DFT results

FeS [P63/mmc] was studied in DFT (PBE), where its electronic DOS in a window of about ±0.2 eV centered on the Fermi energy equals 1.045 states/eV per atom and its mean Fermi velocity ⟨vF⟩ equals 2.565 10⁵ m/s.

tetragonal LuNi2B2C [No. 139] (+0.5% (110) biaxial strain) was studied in DFT (PBE), where its electronic DOS in a window of about ±0.2 eV centered on the Fermi energy equals 0.500 states/eV per atom, its strain energy equals 0.635 meV per atom and its average in-plane stress (tensile positive) equals 1.952 GPa.

Within DFT (PBEsol), monoclinic ordered Si0.5Ge0.125Sn0.375 [No. 3] is found to have an electronic DOS in a window of about ±0.2 eV centered on the Fermi energy of 0.037 states/eV per atom.

cubic Cs-Bi compound CsBi2 [No. 227] was studied in DFT-LDA (remark: doubtful), where its electronic DOS in a window of about ±0.2 eV centered on the Fermi energy equals 0.705 states/eV per atom.

TiTa3Nb2C3 [Cm] (+2% biaxial strain in the (001) plane) was studied in r2SCAN meta-GGA, where its electronic DOS in a window of about ±0.2 eV centered on the Fermi energy equals 0.479 states/eV per atom, its strain energy equals 15.37 meV per atom and its average in-plane stress (tensile positive) equals 8.538 GPa.

Within DFT (PBEsol), tetragonal Fe-Pt-Ni compound Fe6PtNi [No. 123] (-1.5% strain applied along the [110] axis) is found to have an electronic DOS in a window of about ±0.2 eV centered on the Fermi energy of 1.016 states/eV per atom, a spin polarization around the Fermi energy of -51.94 %, a maximum local spin moment of 2.661 μB, a strain energy of 0.661 meV per atom and a uniaxial stress (tension positive) of -0.880 GPa.

tetragonal barium titanium germanide BaTiGe [No. 129] (+1.6% (001) biaxial strain) was studied in r2SCAN meta-GGA, where its electronic DOS in a window of about ±0.2 eV centered on the Fermi energy equals 1.195 states/eV per atom, its strain energy equals 3.800 meV per atom and its average in-plane stress (tensile positive) equals 1.215 GPa.

Within rev-vdW-DF2, ScNbN2Br2 [P-6m2] (on the lattice of ScNbN2I2) is found to have an electronic DOS in a window of about ±0.2 eV centered on the Fermi energy of 0.858 states/eV per atom.

trigonal niobium molybdenum nitride NbMoN2 [No. 164] was studied in rev-vdW-DF2, where its electronic DOS in a window of about ±0.2 eV centered on the Fermi energy equals 0.409 states/eV per atom and its mean Fermi velocity ⟨vF⟩ equals 5.890 10⁵ m/s.

tetragonal Na2Ti2Sb2O [No. 139] (+3.6% (110) biaxial strain) was studied in r2SCAN meta-GGA, where its electronic DOS in a window of about ±0.2 eV centered on the Fermi energy equals 0.355 states/eV per atom, its spin polarization around the Fermi energy equals 3.34 % and its maximum local spin moment equals 0.370 μB.

L12 PtFe3 was studied in LDA (VWN), where its electronic DOS in a window of about ±0.2 eV centered on the Fermi energy equals 1.214 states/eV per atom, its mean Fermi velocity ⟨vF⟩ equals 3.040 10⁵ m/s, its spin polarization around the Fermi energy equals -44.73 % and its maximum local spin moment equals 2.655 μB. Experimentally, it has an ordered moment of 2.7 μB (Cu3Au type, for Fe, 4.2 K, atomically ordered).

Within rev-vdW-DF2, monoclinic PdAs2S6 [No. 12] is found to have an electronic DOS in a window of about ±0.2 eV centered on the Fermi energy of 0.272 states/eV per atom.

Within DFT (PBEsol), FeCoNi [P2/m] is found to have an electronic DOS in a window of about ±0.2 eV centered on the Fermi energy of 0.811 states/eV per atom, a spin polarization around the Fermi energy of -62.45 % and a maximum local spin moment of 2.681 μB.

Within rev-vdW-DF2, Zn2Ge [Fd-3m] (on the lattice of Au2Ge) (remark: doubtful) is found to have an electronic DOS in a window of about ±0.2 eV centered on the Fermi energy of 0.366 states/eV per atom.

Within r2SCAN meta-GGA, brucite-type H2CoO2 (-1.5% (0001) biaxial strain) (remark: doubtful: the average over energy may be far from the value at the Fermi level itself, and can even change the other way) is found to have an electronic DOS in a window of about ±0.2 eV centered on the Fermi energy of 0.968 states/eV per atom.

Within DFT-LDA, hexagonal niobium rhenium sulfide NbReS4 [No. 187] is found to have an electronic DOS in a window of about ±0.2 eV centered on the Fermi energy of 0.773 states/eV per atom.

cubic In-Pt compound InPt2 [No. 227] was studied in revPBE, where its electronic DOS in a window of about ±0.2 eV centered on the Fermi energy equals 0.785 states/eV per atom.

orthorhombic Pt-Ru-Cu-Al compound PtRuCuAl [No. 47] (external pressure of 9 GPa) was studied in DFT (PBE), where its electronic DOS in a window of about ±0.2 eV centered on the Fermi energy equals 0.724 states/eV per atom.

hexagonal Sc-Ti-Nb compound ScTi6Nb [No. 187] was studied in DFT (PBEsol), where its electronic DOS in a window of about ±0.2 eV centered on the Fermi energy equals 1.121 states/eV per atom.

monoclinic niobium zirconium carbide Nb3ZrC2 [No. 8] was studied in r2SCAN meta-GGA, where its electronic DOS in a window of about ±0.2 eV centered on the Fermi energy equals 0.624 states/eV per atom.

Within DFT (PBEsol), RuIr [R-3m] is found to have an electronic DOS in a window of about ±0.2 eV centered on the Fermi energy of 0.888 states/eV per atom and a mean Fermi velocity ⟨vF⟩ of 7.176 10⁵ m/s.

Within PBE+D3(BJ), trigonal HfSeTe [No. 156] (+3% strain applied along the [1-100] axis) is found to have an electronic DOS in a window of about ±0.2 eV centered on the Fermi energy of 0.181 states/eV per atom, a mean Fermi velocity ⟨vF⟩ of 3.765 10⁵ m/s, a strain energy of 5.682 meV per atom and a uniaxial stress (tension positive) of 2.380 GPa.

Ti3PdSi4 [Pmmm] (at 16 GPa) was studied in r2SCAN meta-GGA, where its electronic DOS in a window of about ±0.2 eV centered on the Fermi energy equals 0.539 states/eV per atom.

trigonal HfMoCN [No. 156] (applied [11-20]–[0001] shear of +6.75%) was studied in optB88-vdW, where its electronic DOS in a window of about ±0.2 eV centered on the Fermi energy equals 0.379 states/eV per atom and its mean Fermi velocity ⟨vF⟩ equals 3.790 10⁵ m/s.